| formula | space group | case | functional | change in net spin moment caused by a single vacancy [μ_B] |
|---|---|---|---|---|
| ZnAu₆Mg₈ | R3̄ | V(Mg) (q = 0) defect | r2SCAN | 0.00 |